Computed values

- clean RuAl(110) slab, surface Ru atom (bonded to H, 6 Al and 4 Ru, and to S of the adsorbate; 0.1 Å above the adsorbate-free surface's top heavy atom; one of 2 alike) beside reacted H2S (split into S (on Al and Ru) and 2 × H (on Ru)), areal coverage of 1.00 per square nanometer: r²SCAN ΔSCF on r²SCAN+rVV10 geometries (remark: its lab check passed, but had no case like this; its calibration, in a metal, may not carry over; other products may be lower) Ru 3d5/2 core-electron binding energy (CEBE) from E_F on a scale anchored to one measured line 279.13 eV
- Ru(0001)-(2×2) with 0.25 ML of O in hcp sites, surface Ru atom (bonded to H, O and 9 Ru, and to Si of the adsorbate; 1.0 Å below the adsorbate-free surface's top heavy atom; one of 2 alike) beside reacted SiH3(NMe2) (split into C2H7NSi (on Ru) and 2 × H (on Ru)), areal coverage of 0.99 per square nanometer: PBEsol ΔSCF on r²SCAN+rVV10 geometries (remark: its lab check passed, but had no case like this; other products may be lower) Ru 3d5/2 core-electron binding energy (CEBE) from E_F on a scale anchored to one measured line 279.93 eV, binding energy offset of the ruthenium 3d5/2 photoemission peak from the substrate's own peak -0.06 eV